{"compound": "4H-CSi", "space_group": "P6₃mc", "system": "Se-on-C substitution, h configuration on the C sublattice, M(q = +2) = 0 μ_B, M(q = +1) = 1 μ_B", "method": "r2SCAN + one-dimensional multiphonon theory with HSE06 coupling", "remark": "from an extrapolated curve; near or past the s-wave limit, so it only shows fast capture; such values missed their lab check badly, and real capture can be far faster", "σn (direct multiphonon, 300 K, q = +2) [cm²]": 5.7e-13}